r2SCAN+rVV10 on r2SCAN geometries run on excess Cu atom dissolved in porous OSG (SiCOH) at two methyl groups per three Si, charge +1, Fermi level at the gap centre, ⟨lowest-energy site⟩ averaged over the simulation cells (remark: not checked against measurements; the glass is a bond-switching model) finished: E_sol vs. bulk Cu = 2.28 eV, incorporation energy relative to an isolated Cu atom = -1.85 eV